Calculated properties

* Mn_Co substitutional defect at the Σ11 (113) symmetric [1-10]-tilt grain boundary in fluorite CoSi2, substituting on the most open Co site, one solute atom per 0.94 nm²: r²SCAN (remark: not checked against measurements) bulk-to-segregation-site energy difference for the solute, substitutional in bulk CoSi2 as reference (negative = exothermic segregation) -0.94 eV
* S substituting for Co at the coincidence interface of Si-terminated CoSi2(111) with Si-terminated 3C-SiC(111), one solute atom per 1.10 nm², matched at 9:13 surface cells, rotated by 13.9°, SiC strained by 1.5% and 1.5%: r²SCAN (remark: not checked against measurements; an idealized interface, with no sites tried inside the SiC) minimum segregation energy over all sites, relative to a substitutional site in bulk CoSi2 (negative if bound) -0.52 eV
* cobalt substituted for silicon at the coincidence interface between silicon-terminated CoSi2(111) and tantalum-terminated WC-structured TaN(0001), substituting on the most open Si site, one antisite atom per 0.86 nm², matched at 7:12 surface cells, rotated by 10.9°, TaN strained by -2.2% and -2.2%: r²SCAN (remark: not checked against measurements; an idealized interface, with no sites tried inside the TaN) bulk-to-segregation-site energy difference for the solute, substitutional in bulk CoSi2 as reference (negative = exothermic segregation) 0.49 eV